First-principles data

* NaMoS3 (space group Pm-3m): DFT-LDA DOS within ~0.2 eV of EF 0.544 states/eV per atom, Hill shear modulus 31.93 GPa, Hill-averaged Young's modulus 86.36 GPa, second-order elastic constant C11 159.7 GPa, second-order elastic constant C12 66.25 GPa, second-order elastic constant C44 24.64 GPa
* hexagonal diamond Sn (space group P6_3/mmc): GGA-PBEsol (remark: doubtful) DOS within ~0.2 eV of EF 0.052 states/eV per atom
* YVTe4 (space group P-6m2), at 1.5 gigapascals: GGA-PBE DOS within ~0.2 eV of EF 0.548 states/eV per atom, spin polarization around the Fermi energy 1.05 %, maximum local spin moment 1.087 Bohr magnetons
* Ba2FeVO6 (space group P4/mmm): DFT-LDA DOS within ~0.2 eV of EF 0.251 states/eV per atom, spin polarization around the Fermi energy -31.17 %, maximum local spin moment 2.861 Bohr magnetons